Calculated properties

Formula & Space group & System & Functional & Lattice constant a [Å] & Lattice constant c [Å] & Mean distance from the doped site to its 6 nearest neighbours [Å] & Change in volume per atom [%] \\
\hline
ordered ScTe$_{0.5}$Se$_{0.5}$ & R3m, rhombohedral & point defect I$_\text{Te}$, 1 of 7 replaced & DFT (r2SCAN) & 3.900 & 20.74 & 3.069 & 0.421 \\